Simulation summary

We ran PBEsol on Al₃LiAs₂Se₂ (P4̄m2, #115) and found that its static dielectric constant is 9.
When Pt₂RhRu (P4/mmm, #123) is calculated with PBEsol, the volume is 14 Å³ per atom.